First-principles data

With PBEsol, we obtain for Ba3CaSn2Sb4 [C2] a mean distance from Ba to its 8 nearest neighbours of 3.555 Å and a mean distance from Ca to its 8 nearest neighbours of 3.473 Å. Calculations on monoclinic Cu2Sr3BaSi4O14 [Cm, No. 8] with HSE06 yield a mean distance from Ba to its 8 nearest neighbours of 2.805 Å and a mean distance from Sr to its 8 nearest neighbours of 2.691 Å. With PBEsol, we obtain for orthorhombic CuAgSrBaO4 [Pmmm, No. 47] a mean distance from Ba to its 8 nearest neighbours of 2.747 Å. Calculations on orthorhombic Cu3SrBaO5 [Amm2, No. 38] with r2SCAN yield a mean distance from Ba to its 8 nearest neighbours of 2.726 Å.